| formula | symmetry | method | result | measured |
|---|---|---|---|---|
| Li2Mg2V3F12 | No. 162 | r²SCAN+U | crystallographic density D_x 3.43 g/cc; energy above the convex hull of competing phases 92 meV atom⁻¹ | - |
| BaFe2O4 | Cmc21 | DFT (r2SCAN) | crystallographic density D_x 4.83 g/cc; energy above the convex hull of competing phases -56 meV atom⁻¹; cohesive energy (E_coh) 5.42 eV atom⁻¹ | density = 4.806 g/cm³ (orthorhombic, X-ray density, XRD Rietveld refinement) |